Simulation summary

Na interstitial in a-La₂Si₂O₇ (charge state +1, averaged over cells) was studied in r²SCAN (remark: a learned potential made the glass), where its q_Bader(Na) at the starting point of migration equals 0.88 e, its M_tot (initial state of migration) equals 0 μ_B, its Na nearest-neighbor distance before migration equals 2.27 angstrom and its E_strain of the glass (initial state of migration) equals 0.66 eV.